DFT results

| crystal | space group | theory | CIELAB lightness | a* | CIELAB b* | chroma C* |
|---|---|---|---|---|---|---|
| HfTiRhIr | F-43m | r2SCAN | 66 | 5 | -6 | 8 |
| AlIr<sub>6</sub>Sc<sub>5</sub> | Immm | r2SCAN | 78 | 1 | 19 | 19 |
| Fe<sub>3</sub>Si<sub>2</sub>Sr | P6<sub>3</sub>/mmc | r2SCAN | 74 | 5 | 6 | 8 |
| Al<sub>4</sub>LiPd<sub>2</sub> | R-3m | r2SCAN | 79 | 26 | 30 | 39 |
| Ga<sub>8</sub>Rh<sub>3</sub>Tb<sub>3</sub> | Immm | r2SCAN | 77 | 2 | 1 | 2 |
| Al<sub>5</sub>FeTi | P4/mmm | r2SCAN | 74 | 4 | 3 | 5 |
| FeMnSiV | F-43m | r2SCAN | 84 | 0.00 | -1 | 1 |
| CuHf<sub>2</sub>In<sub>2</sub>Ni<sub>3</sub> | P3m1 | r2SCAN | 73 | -5 | -2 | 5 |
| Hf<sub>6</sub>In<sub>2</sub>Ru | P-62m | r2SCAN | 74 | 1 | 0.00 | 1 |
| AgMg<sub>5</sub>Se<sub>6</sub> | C2/m | r2SCAN | 43 | -1 | -9 | 9 |
| SbTe<sub>3</sub>Y<sub>4</sub> | Cmmm | r²SCAN+rVV10 | 50 | -2 | -12 | 12 |
| PdZn<sub>3</sub> | I4/mmm | r2SCAN | 81 | -1 | 3 | 3 |